Calculated properties

- tantalum disilicide [P6₂22, No. 180], Ta-rich by 0.2 at.%: PBEsol + dilute-defect thermodynamics (remark: the same calculation in r2SCAN missed its lab check on diffusion in compounds; a lower path may exist) in-plane (⟂ c) effective diffusion activation energy at 300 °C, Ta vacancy mechanism, including formation and migration terms 9.28 eV, Q_eff ⊥ c (300 °C, Si antisite-vacancy pair, formation + migration) 14.89 eV, effective activation energy for divacancy-mediated diffusion in the basal plane at 300 °C (formation + migration) 7.93 eV, basal-plane apparent activation energy for diffusion by the Ta interstitial mechanism at 300 °C, formation plus migration 5.72 eV